GGA-PBE predicts that the (001) surface of Cr3S4-type FeTi2S4 in C2/m (15.8 Å film) has a calculated energy band gap of 0.00 eV.
PBE0@PBE predicts that monoclinic Bi2Sb2STe5 in Pm has a calculated energy band gap of 1.07 eV.